Simulation summary

Q: What does PBEsol on HSE06 geometries give for a Ca_Sn center in cassiterite (SnO2) (charge -1, spin 1/2, about Cs symmetry, nucleus: Sn with 6 O at 1.99 to 2.08 Å, 4.77 Å from the atom with the most spin) (remark: the isotropic part lacks core polarization)?
A: The isotropic component of the tin-119 hyperfine tensor is 30.7 MHz and the anisotropic ¹¹⁹Sn hyperfine coupling constant b (A∥ = a + 2b) is 0.33 MHz.